Calculated properties

crystal & system & functional & remark & result \\
\hline
monoclinic hafnium oxide & Sn–La defect pair (Sn$_{\mathrm{Hf}}$–La$_{\mathrm{Hf}}$), ground-state structure at each charge state q & HSE & the supercell may bias an open shell's anisotropy; not checked against measurements & change in formation energy at a hydrostatic volume change of -1.5% (charge 0) 284 meV; change in formation energy at a hydrostatic volume change of +1.5% (charge 0) -305 meV; change in formation energy at -2% biaxial strain in the (001) plane (charge 0) 373 meV; change in formation energy at +2% biaxial strain in the (001) plane (charge 0) -410 meV; change in formation energy at -1% strain under uniaxial stress along [100] (charge 0) 56 meV; change in formation energy at +1% strain under uniaxial stress along [100] (charge 0) -67 meV \\
cubic boron nitride & S–C defect pair (S$_{\mathrm{N}}$–C$_{\mathrm{B}}$), ground-state structure at each charge state q & HSE & the pair may not be bound; not checked against measurements & change in formation energy at a hydrostatic volume change of -1.5% (charge +2, Fermi level at the valence band top) 320 meV; change in formation energy at a hydrostatic volume change of +1.5% (charge +2, Fermi level at the valence band top) -312 meV; change in formation energy at -2% biaxial strain in the (001) plane in the most favourable orientation (charge +2, Fermi level at the valence band top) 886 meV; change in formation energy at +2% biaxial strain in the (001) plane in the most favourable orientation (charge +2, Fermi level at the valence band top) -274 meV; change in formation energy at -1% strain under uniaxial stress along [110] in the most favourable orientation (charge +2, Fermi level at the valence band top) 273 meV; change in formation energy at +1% strain under uniaxial stress along [110] in the most favourable orientation (charge +2, Fermi level at the valence band top) -70 meV \\